Simulation summary

Q: What does r2SCAN give for orthorhombic YPd5Si2 in Immm?
A: The n(Y 4d) per atom summed over filled states is 1.9, the DOS-weighted average of E − E_F over occupied Y 4d states is -2.71 eV, the n(Pd 4d) per atom summed over filled states is 9.3, the DOS-weighted average of E − E_F over occupied Pd 4d states is -3.68 eV, the n(Si 3p) per atom summed over filled states is 2.8 and the DOS-weighted average of E − E_F over occupied Si 3p states is -4.29 eV.

Task: estimate the r2SCAN result for monoclinic Pd4Ag3Au2 in C2/m.
Answer: n(Pd 4d) per atom summed over filled states 9.5, DOS-weighted average of E − E_F over occupied Pd 4d states -2.00 eV, n(Ag 4d) per atom summed over filled states 9.8, DOS-weighted average of E − E_F over occupied Ag 4d states -4.28 eV, n(Au 5d) per atom summed over filled states 9.8 and DOS-weighted average of E − E_F over occupied Au 5d states -4.05 eV

Q: What does r2SCAN+rVV10 give for C8H10ClN3O2 in P-1?
A: The n(C 2p) per atom summed over filled states is 2.5, the C 2p-band center vs. VBM (occupied states) is -5.28 eV, the n(H 1s) per atom summed over filled states is 0.6, the H 1s-band center vs. VBM (occupied states) is -6.26 eV, the n(O 2p) per atom summed over filled states is 4.7 and the O 2p-band center vs. VBM (occupied states) is -2.70 eV.

Task: estimate the r2SCAN+rVV10 result for C10H17N3O5S in P21.
Answer: n(N 2p) per atom summed over filled states 3.5, N 2p-band center vs. VBM (occupied states) -5.98 eV, n(S 3p) per atom summed over filled states 4.4 and S 3p-band center vs. VBM (occupied states) -1.72 eV

Q: What does r2SCAN give for Li4Tl3Sn in I4/mmm?
A: The n(Tl 6s) per atom summed over filled states is 1.5, the DOS-weighted average of E − E_F over occupied Tl 6s states is -6.41 eV, the n(Tl 6p) per atom summed over filled states is 2.2, the DOS-weighted average of E − E_F over occupied Tl 6p states is -2.36 eV, the n(Sn 5s) per atom summed over filled states is 1.5 and the DOS-weighted average of E − E_F over occupied Sn 5s states is -6.97 eV.

Task: estimate the r2SCAN result for trigonal Y2RuZn6 in P-3m1.
Answer: n(Y 4d) per atom summed over filled states 2.6, DOS-weighted average of E − E_F over occupied Y 4d states -2.14 eV, n(Ru 4d) per atom summed over filled states 7.8, DOS-weighted average of E − E_F over occupied Ru 4d states -1.89 eV, n(Zn 3d) per atom summed over filled states 10 and DOS-weighted average of E − E_F over occupied Zn 3d states -7.44 eV

Task: estimate the r2SCAN result for Ti4CoRh in P4/mmm.
Answer: n(Ti 3d) per atom summed over filled states 2.9, DOS-weighted average of E − E_F over occupied Ti 3d states -1.54 eV, n(Co 3d) per atom summed over filled states 7.8, DOS-weighted average of E − E_F over occupied Co 3d states -2.37 eV, n(Rh 4d) per atom summed over filled states 8.3 and DOS-weighted average of E − E_F over occupied Rh 4d states -3.41 eV

Q: What does r2SCAN give for orthorhombic Nd2HfS5 in Pnma?
A: The n(Nd 5d) per atom summed over filled states is 1.8, the n(Hf 5d) per atom summed over filled states is 2.5, the n(S 3p) per atom summed over filled states is 4.7 and the S 3p-band center vs. VBM (occupied states) is -2.52 eV.

Task: estimate the r2SCAN result for tetragonal Ba5Pb3 in I4/mcm.
Answer: n(Ba 5p) per atom summed over filled states 6.0, DOS-weighted average of E − E_F over occupied Ba 5p states -14.32 eV, n(Pb 6s) per atom summed over filled states 1.8, DOS-weighted average of E − E_F over occupied Pb 6s states -7.88 eV, n(Pb 6p) per atom summed over filled states 4.1 and DOS-weighted average of E − E_F over occupied Pb 6p states -1.04 eV

Task: estimate the r2SCAN result for orthorhombic LaAm3N4 in Cmmm.
Answer: n(La 5d) per atom summed over filled states 1.4, DOS-weighted average of E − E_F over occupied La 5d states -2.45 eV, n(La 4f) per atom summed over filled states 0.2, DOS-weighted average of E − E_F over occupied La 4f states -2.16 eV, n(Am 6d) per atom summed over filled states 1.4 and DOS-weighted average of E − E_F over occupied Am 6d states -2.50 eV

Task: estimate the r2SCAN result for orthorhombic Zr6CuZn5 in Immm.
Answer: n(Zr 4d) per atom summed over filled states 3.5, DOS-weighted average of E − E_F over occupied Zr 4d states -1.60 eV, n(Cu 3d) per atom summed over filled states 9.7, DOS-weighted average of E − E_F over occupied Cu 3d states -2.98 eV, n(Zn 3d) per atom summed over filled states 9.9 and DOS-weighted average of E − E_F over occupied Zn 3d states -7.18 eV

Task: estimate the r2SCAN result for hexagonal La2Ni in P-62m.
Answer: n(La 5d) per atom summed over filled states 2.4, DOS-weighted average of E − E_F over occupied La 5d states -1.51 eV, n(La 4f) per atom summed over filled states 0.2, DOS-weighted average of E − E_F over occupied La 4f states -1.38 eV, n(Ni 3d) per atom summed over filled states 8.8 and DOS-weighted average of E − E_F over occupied Ni 3d states -1.93 eV

Q: What does r2SCAN+rVV10 give for monoclinic Zn(NH3)2(NH2)Br in P2_1/c?
A: The n(Zn 3d) per atom summed over filled states is 10, the Zn 3d-band center vs. VBM (occupied states) is -4.11 eV, the n(N 2p) per atom summed over filled states is 4.5, the N 2p-band center vs. VBM (occupied states) is -4.53 eV, the n(H 1s) per atom summed over filled states is 0.4 and the H 1s-band center vs. VBM (occupied states) is -6.29 eV.

Q: What does r2SCAN+U give for trigonal Sr3Ti2VO8 in P-3m1?
A: The n(Ti 3d) per atom summed over filled states is 2.1, the Ti 3d-band center vs. VBM (occupied states) is -5.33 eV, the n(V 3d) per atom summed over filled states is 3.5, the V 3d-band center vs. VBM (occupied states) is -1.41 eV, the n(O 2p) per atom summed over filled states is 5.1 and the O 2p-band center vs. VBM (occupied states) is -4.76 eV.

Q: What does r2SCAN+U give for orthorhombic AgCd2CoF8 in Cmmm?
A: The n(F 2p) per atom summed over filled states is 5.7 and the DOS-weighted average of E − E_F over occupied F 2p states is -3.92 eV.

Q: What does r2SCAN give for Cu3MnSe4 in P-43m?
A: The n(Cu 3d) per atom summed over filled states is 9.6, the DOS-weighted average of E − E_F over occupied Cu 3d states is -2.61 eV, the n(Mn 3d) per atom summed over filled states is 5.6, the DOS-weighted average of E − E_F over occupied Mn 3d states is -2.90 eV, the n(Se 4p) per atom summed over filled states is 4.7 and the DOS-weighted average of E − E_F over occupied Se 4p states is -3.40 eV.

Q: What does r2SCAN+rVV10 give for rhombohedral Y8Ge3Te4Se in R-3m?
A: The n(Y 4d) per atom summed over filled states is 2.0, the DOS-weighted average of E − E_F over occupied Y 4d states is -3.10 eV, the n(Ge 4s) per atom summed over filled states is 1.4, the DOS-weighted average of E − E_F over occupied Ge 4s states is -8.40 eV, the n(Ge 4p) per atom summed over filled states is 3.3 and the DOS-weighted average of E − E_F over occupied Ge 4p states is -1.95 eV.

Task: estimate the r2SCAN result for orthorhombic Sr3AlSn2 in Pnma.
Answer: n(Al 3p) per atom summed over filled states 2.5, DOS-weighted average of E − E_F over occupied Al 3p states -2.68 eV, n(Sn 5s) per atom summed over filled states 1.6, DOS-weighted average of E − E_F over occupied Sn 5s states -7.13 eV, n(Sn 5p) per atom summed over filled states 3.9 and DOS-weighted average of E − E_F over occupied Sn 5p states -1.67 eV

Task: estimate the r2SCAN+rVV10 result for triclinic C7H15ClN2O4 in P1.
Answer: n(N 2p) per atom summed over filled states 3.4, N 2p-band center vs. VBM (occupied states) -5.42 eV, n(Cl 3p) per atom summed over filled states 1.4 and Cl 3p-band center vs. VBM (occupied states) -8.06 eV

Q: What does r2SCAN give for tetragonal RbKNa2Li12Si4O16 in I4/m?
A: The n(O 2p) per atom summed over filled states is 5.3 and the O 2p-band center vs. VBM (occupied states) is -1.85 eV.

Task: estimate the r2SCAN result for orthorhombic Sc3TeSe2 in Immm.
Answer: n(Se 4p) per atom summed over filled states 4.7 and DOS-weighted average of E − E_F over occupied Se 4p states -5.30 eV

Q: What does r2SCAN give for rhombohedral AuIn2S in R-3m?
A: The n(Au 5d) per atom summed over filled states is 9.6, the DOS-weighted average of E − E_F over occupied Au 5d states is -4.72 eV, the n(In 5s) per atom summed over filled states is 1.3, the DOS-weighted average of E − E_F over occupied In 5s states is -5.00 eV, the n(In 5p) per atom summed over filled states is 1.6 and the n(S 3p) per atom summed over filled states is 4.6.

Task: estimate the r2SCAN+rVV10 result for trigonal InSnSb in P3m1.
Answer: n(In 5s) per atom summed over filled states 1.4, DOS-weighted average of E − E_F over occupied In 5s states -4.87 eV, n(In 5p) per atom summed over filled states 1.6, n(Sn 5s) per atom summed over filled states 1.5, DOS-weighted average of E − E_F over occupied Sn 5s states -7.05 eV and n(Sn 5p) per atom summed over filled states 2.4

Q: What does r2SCAN+rVV10 give for triclinic C4H12Cl3N4O2Rh in P-1?
A: The n(N 2p) per atom summed over filled states is 3.8, the N 2p-band center vs. VBM (occupied states) is -6.09 eV, the n(H 1s) per atom summed over filled states is 0.5, the H 1s-band center vs. VBM (occupied states) is -6.21 eV, the n(Cl 3p) per atom summed over filled states is 5.6 and the Cl 3p-band center vs. VBM (occupied states) is -1.70 eV.